First-principles data

tetragonal LaCuOS (001)/orthorhombic Sb2Se3 (100) interface, coincidence cell 2 / r²SCAN+rVV10 with HSE06 band edges / barrier height for holes going from LaCuOS to Sb2Se3 0.706 eV / barrier height for electrons going from Sb2Se3 to LaCuOS 2.22 eV